Simulation summary

r²SCAN+rVV10 gives a lone Cu adatom on 1.5% biaxially compressed Ag(111) a shortest adatom–Ag bond length at the saddle point of the hop with the lowest activation energy of 2.46 Å, a height h at the TS of the most favorable hop, above the top atom of the clean surface of 1.85 Å, a Bader partial charge at the lowest-barrier hop's transition state of 0.06 e and a magnitude of the adatom's Hirshfeld magnetic moment (spin only) at the easiest hop's transition state of 0.00 μB.